Simulation summary

(101) surface of α-cristobalite SiO2 with 4.9 Q³ silanols/nm², band of the Si-O stretch of OH bonded to Si (mixed with the bend of OH bonded to Si; motion of the slab's own bonds; 7 modes per cell) at the reacting site before the step O-SiMe3* + BCl3 → O-BCl2* + SiMe3Cl (earlier: SiMe3(NMe2) binds at O-H and loses NMe2 as HNMe2), cell area 1.6 nm²
functional: PBEsol
remark: not checked against measurements; rough, from few k-points
infrared intensity (per cell, summed over both in-plane directions): 660 km/mol

monoclinic hafnia, complex formed by Zr on the Hf site and Zr on the Hf site, charge -1, spin 1/2, about C1 symmetry, nucleus: Hf with 7 O at 2.03 to 2.25 Å, 3.35 Å from the atom with the most spin
functional: r2SCAN on HSE06 geometries
net spin on the atom (in its Voronoi cell): 0.034 electrons

the reaction SiClI* → SiCl* + I* on Mo/Si-terminated tetragonal MoSi2(110)
functional: optB88-vdW//rev-vdW-DF2
remark: not checked against measurements
reaction energy (each species adsorbed separately): -0.10 eV

trichromium silicide (Cr3Si) (Pm-3n), site-exchange disorder, Bragg–Williams order parameter 0.75, with 1 for perfect order and 0 for complete disorder, initialized ferromagnetically
functional: PBEsol
typical distance from Si to the nearest Si: 2.54 Å
typical distance from Si to the nearest Cr: 2.48 Å
typical distance from Cr to the nearest Cr: 2.22 Å

N_O + F near the interface of amorphous Al2O3 on amorphous InGaZnO4, distance from interface 1 into the amorphous InGaZnO4: 2.5 Å
functional: HSE06
remark: one site in one model; one charge is only metastable; the glass itself may hold the carrier; includes a wider rearrangement of the stack; this method missed its lab check
transition level above valence band of amorphous InGaZnO4 (+3/+2): 2.87 eV

polar orthorhombic (Pca21) ZrO2 with Sr on 6.25% of the cation sites and Nb on 12.5% of the cation sites, 0 GPa, Zr26Nb4Sr2O64 quasirandom supercell, single configuration
functional: r2SCAN+rVV10
effective coordination number of O: 3.2
mean bond length of O: 2.129 Å

bare Mo(110), surface Mo atom (bonded to 10 Mo, and to 3 C of the adsorbate; level with the adsorbate-free surface's top heavy atom) beside intact adsorbed RuCp2, coverage 0.89 per nm²
functional: r2SCAN+rVV10
remark: partly dissociated, with a bond stretched by over 18%
shortest bond length Mo-Mo: 2.68 Å
longest bond length Mo-Mo: 3.15 Å
shortest bond length Mo-C (to the adsorbate): 2.14 Å
longest bond length Mo-C (to the adsorbate): 2.49 Å

amorphous Ga-Zn mixed oxide with a molar Ga-to-Zn ratio of 1:5, O atom (bonded to 2 Ga and 2 Zn; 2.91 Å from the defect) at an O vacancy holding one H (charge +1; as H on metal; the missing O was bonded to 1 Ga and 2 Zn; nearest metals Ga at 1.8 Å, Zn at 1.9 Å, Zn at 2.4 Å, Zn at 3.3 Å and Zn at 3.6 Å)
functional: HSE06 on r2SCAN geometries
remark: such values missed their lab check; a learned potential made the glass
quadrupole coupling C_Q of ¹⁷O: -2.51 MHz

zinc-blende InP (F-43m), Cd on In's site next to a vacancy of P, charge +2, atom: In with 3 P at 2.49 to 2.50 Å, 3.1 Å from the defect
functional: HSE06 ΔSCF on r2SCAN geometries
remark: such values missed their lab check, which had only other elements; one k-point can split like atoms by about 0.3 eV
core-level In 3d binding-energy shift (relative to the perfect crystal): 1.14 eV

amorphous In-Ga-Zn-O (In:Ga:Zn = 1:3:2), O atom (bonded to 2 In, 1 Ga and 1 Zn; to 1 In, 1 Ga and 2 Zn without the defect; 3.95 Å from the defect) at interstitial H (charge +1; as a hydroxyl; nearest metals Zn at 2.3 Å, In at 2.6 Å, Ga at 2.8 Å, Zn at 2.9 Å and Ga at 2.9 Å)
functional: HSE06 on r2SCAN geometries
remark: such values missed their lab check; a learned potential made the glass; includes a lasting rearrangement of the glass
quadrupole coupling C_Q of ¹⁷O: 3.37 MHz

HCOOH on acac-precovered Ir(211) (1.6 acac/nm²), 1.82 nm² cell, acac: acetylacetonate
functional: r2SCAN+rVV10//rev-vdW-DF2
remark: the same calculation in rev-vdW-DF2 missed its lab check on clean surfaces; the layer rearranges into a lower form than its reference; the search may have missed a lower arrangement of the layer
adsorption energy (negative if bound): -1.22 eV

MFM capacitor at V = 0 (film: Pca21 Hf0.5Zr0.5O2 (001), both electrodes: W (110)), 8 cation planes thick, ordered alloy, bcc W strained to fit the film, abrupt single-domain model, polarization counted from cubic fluorite, with Hf in place of all the outermost cations at its top interface, polarized away from the top interface
functional: PBEsol on r2SCAN+rVV10 geometries
remark: not checked against measurements
out-of-plane electric field in the film (negative if it opposes the polarization): 3.0 MV/cm

diamond cubic silicon (Fd-3m), complex formed by a substitutional Pt impurity and Li at an interstitial site, charge 0, spin 1/2, about C1 symmetry, nucleus: Si with 4 Si at 2.34 to 2.36 Å, 3.81 Å from the atom with the most spin
functional: HSE06
remark: the ground state is unsure
net spin on the atom (in its Voronoi cell): 0.032 electrons
net s spin on the atom (in its PAW sphere): 0.003 electrons
net p spin on the atom (in its PAW sphere): 0.012 electrons
net d spin on the atom (in its PAW sphere): 0.001 electrons

homogeneous gas reaction in which Ir(CH2CHCH2)(CO)3 oxidatively adds SiH4 to afford IrH(CH2CHCH2)(SiH3)(CO)3
functional: ωB97X-D3(BJ)
reaction entropy at 298 K and 1 bar: -131.4 J/(mol K)
zero-point contribution to the reaction enthalpy: 8.3 kJ/mol

anatase (titania), complex formed by Y on the Ti site and Y on the Ti site, charge -1, spin 1/2, about C1 symmetry, nucleus: Ti with 6 O at 1.84 to 2.05 Å, 2.05 Å from the atom with the most spin
functional: HSE06
isotropic ⁴⁷Ti hyperfine coupling a: 3.53 MHz
axial ⁴⁷Ti hyperfine coupling b (A∥ = a + 2b): -0.20 MHz
quadrupole coupling eQVzz/h of ⁴⁷Ti: 26.1 MHz
field-gradient asymmetry η: 0.74
net spin on the atom (in its Voronoi cell): -0.026 electrons
net s spin on the atom (in its PAW sphere): -0.001 electrons

near-interface Ga dangling bond (N3 backbonds) + OH, SiO2 on polar Al0.25Ga0.75N, within Al0.25Ga0.75N at 0.5 Å from interface 1, formed by SiO2 and the metal-polar (0001) surface of Al0.25Ga0.75N
functional: HSE06
remark: one site in one model; the passivant also bonds to other atoms
net spin moment (charge state 0): 0.00 μB